DFT results

| Formula | Symmetry | System | Method | Result |
|---|---|---|---|---|
| wurtzite GaN | P6₃mc, #186 | S-for-N substitution, +1 charge state, C_3v configuration | PBEsol at r2SCAN's lattice | mean distance from S to 4 Ga neighbours (for the defect's S) 2.251 Å |
| zinc-blende GaAs | F4̄3m, #216 | Ga–S complex (Ga_As–S_As), charge state 0, Cs symmetry | RPBE at r2SCAN's lattice | mean distance from S to 4 Ga neighbours (for the defect's S, 64-site cell, one k-point) 2.472 Å |